{"formula": "amorphous SiO2 with 4.1 OH per nm²", "case": "C atom (in a molecule with no bond to the surface; bonded to 3 H and N; one of 6 alike) of intact adsorbed SiH(NMe2)3, coverage 0.69 per nm²", "xc": "HSE06 ΔSCF on r2SCAN+rVV10 geometries", "remark": "not checked against measurements; one small patch, and a learned potential made the glass; the surface is metastable, as it has a lower form", "chemical shift ΔEb of the C 1s core level relative to C with 3 H and one N as bonded neighbours in an isolated HSi(NMe2)3 molecule [eV]": -0.03}
{"formula": "β-Si3N4(0001) surface with 6.0 NH2 and 6.0 NH groups per nm²", "case": "C atom (in a molecule with no bond to the surface; bonded to 3 H and C; one of 4 alike) of intact adsorbed Si(OEt)4, adsorbed at an areal density of 0.67/nm²", "xc": "r2SCAN ΔSCF on r2SCAN+rVV10 geometries", "remark": "not checked against measurements", "C 1s binding energy shift vs. C bonded to 3 H and C in gas-phase TEOS [eV]": -0.67, "initial-state part of the C 1s shift (relative to C bonded to 3 H and C in gaseous Si(OEt)4) [eV]": 0.03, "final-state (screening) part of the C 1s shift (relative to C bonded to 3 H and C in gaseous Si(OEt)4) [eV]": -0.70}
{"formula": "hydroxylated alpha-phase Al2O3 (0001) with 15.3 × 10¹⁴ bridging OH groups per cm²", "case": "C atom (in C8H8O2Ru; bonded to H, 2 C and Ru; C-C 1.43 to 1.52 Å, C-Ru 2.25 Å; one of 2 alike) of the adsorbed product of the step Ru(chd)(CO)3 → Ru(chd)(CO)2* + CO (chd = 1,3-cyclohexadiene), adsorbed at an areal density of 0.73/nm²", "xc": "r2SCAN ΔSCF on r2SCAN+rVV10 geometries", "remark": "not checked against measurements; the product may have lower forms", "core-level C 1s binding-energy shift (relative to C bonded to H, 2 C and Ru in gaseous Ru(chd)(CO)3, C-C 1.43 to 1.51 Å, C-Ru 2.22 Å) [eV]": -1.62, "initial-state part of the C 1s shift (relative to C bonded to H, 2 C and Ru in gaseous Ru(chd)(CO)3, C-C 1.43 to 1.51 Å, C-Ru 2.22 Å) [eV]": -0.79, "final-state (screening) part of the C 1s shift (relative to C bonded to H, 2 C and Ru in gaseous Ru(chd)(CO)3, C-C 1.43 to 1.51 Å, C-Ru 2.22 Å) [eV]": -0.83}
{"formula": "monoclinic HfO2", "sg": "P21/c", "case": "Ba on Hf's site next to C on O's site, charge +2, on the O site with 3 Hf at 2.04 to 2.14 Å, atom: C with 2 O at 1.30 to 1.33 Å and 2 Hf at 2.39 to 2.65 Å, part of the defect", "xc": "PBEsol ΔSCF on r2SCAN geometries", "remark": "such values missed their lab check; less sure, as charge may have moved towards the hole", "C 1s core-level shift with respect to the carbon interstitial in the +4 charge state [eV]": -3.28}
{"formula": "hydroxylated m-ZrO2(-111) slab with 4.5 bridge-bonded OH per nm² of surface", "case": "C atom (bonded to H, N and 2 C; C-N 1.47 Å, C-C 1.54 Å) of intact adsorbed SiH3(NiPr2), adsorbed at an areal density of 0.75/nm²", "xc": "r2SCAN ΔSCF on r2SCAN+rVV10 geometries", "remark": "not checked against measurements; a bond of the surface opens", "core-level C 1s binding-energy shift (relative to C bonded to H, N and 2 C in gaseous SiH3(NiPr2), 1.47, 1.53 and 1.53 Å from its heavy neighbours) [eV]": -1.37, "initial-state part of the C 1s shift (relative to C bonded to H, N and 2 C in gaseous SiH3(NiPr2), 1.47, 1.53 and 1.53 Å from its heavy neighbours) [eV]": -0.13, "final-state (screening) part of the C 1s shift (relative to C bonded to H, N and 2 C in gaseous SiH3(NiPr2), 1.47, 1.53 and 1.53 Å from its heavy neighbours) [eV]": -1.24}
{"formula": "clean Mo(110)", "case": "C atom (bonded to 3 H and Si; one of 3 alike) of intact adsorbed SiMe3(OH), adsorbed at an areal density of 0.89/nm²", "xc": "PBEsol ΔSCF on r2SCAN+rVV10 geometries", "remark": "not checked against measurements", "core-level C 1s binding-energy shift (relative to C bonded to 3 H and Si in gaseous SiMe3(OH), after adding the adsorbate-free surface's work function) [eV]": -0.83}
{"formula": "(2×2)-O_hcp/Ru(0001) at θ_O = 0.25", "case": "C atom (bonded to 2 H, C and Zn; C-C 1.52 Å, C-Zn 1.95 Å) of intact adsorbed ZnEt2, adsorbed at an areal density of 0.57/nm²", "xc": "r2SCAN ΔSCF on r2SCAN+rVV10 geometries", "remark": "not checked against measurements; at best metastable, as a reacted form is lower", "core-level C 1s binding-energy shift (relative to C bonded to 2 H, C and Zn in gaseous ZnEt2, after adding the adsorbate-free surface's work function) [eV]": -1.06, "initial-state part of the C 1s shift (relative to C bonded to 2 H, C and Zn in gaseous ZnEt2, after adding the adsorbate-free surface's work function) [eV]": 0.87, "final-state (screening) part of the C 1s shift (relative to C bonded to 2 H, C and Zn in gaseous ZnEt2, after adding the adsorbate-free surface's work function) [eV]": -1.93}